At the RPBE//r2SCAN+rVV10 level, the reaction SiH2(g) + Cl* → SiH2Cl* (insertion in a surface bond) at a surface Ge atom on Cl-covered Ge(111) (1.25 nm² cell) (remark: not checked against measurements; a barrierless path may exist; other bonds change too; the products lie above the transition state; the saddle covers only part of the step) shows an activation barrier (from the start of the path) of 1.11 eV.

According to r2SCAN+rVV10//rev-vdW-DF2, PH₃(ads) → PH₂(ads) + H(ads) on the Ir(111) surface (remark: the same calculation in rev-vdW-DF2 missed its lab check; the saddle is mainly another motion than the bond's breaking) has an activation barrier from the adsorbed reactant of 0.26 eV and an energy of the transition state relative to the gas-phase reactant of -1.94 eV.